DFT results

Within DFT-r2SCAN, MoSe3 (space group Imma) is found to have a lowest ω_opt(Γ) (< 0 if imaginary) of -52.07 1/cm.